{"compound": "clean Si(111)-2×2 with adatoms", "system": "band of the rock of SiH3 bonded to Si (4 modes per cell) at the reacting site after the step Si2H6(g) → SiH3* + SiH3* (at an adatom and the nearest rest atom (bare Si and bare Si)), in-plane cell area of 1.5 nm²", "method": "r²SCAN+rVV10", "remark": "the product may have lower forms", "mean harmonic wavenumber weighted by IR intensity [cm-1]": 499, "harmonic vibrational frequency upon H-to-D isotopic substitution [cm-1]": 385}
{"compound": "monoclinic HfO2", "space_group": "P21/c", "system": "C on O's site next to Lu on Hf's site, charge +3, at a 3-fold site of O, C1 symmetry, local vibrational mode: the 3rd highest of 3, mostly of atoms other than the defect's C", "method": "DFT (r2SCAN)", "remark": "its lab check passed, but had no case like this; the structure may be metastable in r2SCAN; may lie within the host's longitudinal optical band", "harmonic vibrational wavenumber [cm-1]": 846, "harmonic vibrational wavenumber after ¹²C → ¹³C isotopic substitution of the defect's C [cm-1]": 843}
{"compound": "β-Si₃N₄(0001) with NH₂ and NH coverages of 6.0 and 6.0 nm⁻²", "system": "band of the antisymmetric Mo-F stretch of F bonded to Mo (mixed with the torsion of NH2 bonded to Si; the lower in wavenumber of 2 such; one mode per cell) at the reacting site after the step N-MoF5* + NH3 → N-MoF4(NH2)* + HF (earlier: MoF6 binds at N-H and loses F as HF; one surface proton had also moved), in-plane cell area of 1.5 nm²", "method": "r²SCAN+rVV10", "remark": "such values missed their lab check in r2SCAN+rVV10; the product may have lower forms; less sure, as it couples to atoms that were held", "ω_harm [cm-1]": 479}
{"compound": "amorphous SiO₂ surface model (OH coverage = 4.1 nm⁻²)", "system": "band of the rock of CH3 bonded to O (4 modes per cell) at the reacting site after the step O-H* + SiPh(OMe)3 → O-SiPh(OMe)2* + MeOH, in-plane cell area of 1.5 nm²", "method": "rev-vdW-DF2", "remark": "such values missed their lab check in r2SCAN+rVV10; one small patch, and a learned potential made the glass; the product may have lower forms", "mean harmonic wavenumber weighted by IR intensity [cm-1]": 1165}
{"compound": "4H-silicon carbide", "system": "C self-interstitial adjacent to the C self-interstitial, 4H polytype, charge +2, Cs symmetry, local vibrational mode: the highest of 4, shared by the defect's C and C", "method": "HSE06 at r²SCAN's lattice", "harmonic vibrational wavenumber [cm-1]": 1902}
{"compound": "clean AlN(10-10)", "system": "band of the N-H stretch of NH bonded to three Al (one mode per cell) at the reacting site after the step N2H4(g) → N2H3* + H* (at two bonded surface atoms (bare Al and bare N)), in-plane cell area of 1.2 nm²", "method": "DFT (PBEsol)", "remark": "the product may have lower forms", "ω_harm [cm-1]": 3348}
{"compound": "monoclinic zirconium oxide", "space_group": "P2₁/c", "system": "Zr-site Ta adjacent to the H interstitial, charge 0, C1 symmetry, local vibrational mode: the 3rd highest of 3", "method": "RPBE at r²SCAN's lattice", "harmonic vibrational wavenumber [cm-1]": 999}
{"compound": "wurtzite gallium(III) nitride", "system": "Ga-site Mn adjacent to the H interstitial, charge 0, C3v symmetry, local vibrational mode: the highest of 3, mainly a stretch of N-H", "method": "HSE06 at r²SCAN's lattice", "harmonic vibrational wavenumber [cm-1]": 3546}
{"compound": "hydroxylated α-Al2O3(0001), with 15.3 bridging OH per nm²", "system": "band of the O-H stretch of OH bonded to two Al (the lower in wavenumber of 2 such; 4 modes per cell) at the reacting site before the step O-H* + MoOCl4 → O-MoOCl3* + HCl, 1.4 nm² cell", "method": "rev-vdW-DF2", "remark": "such values missed their lab check in r2SCAN+rVV10", "mean harmonic wavenumber weighted by IR intensity [cm-1]": 3672}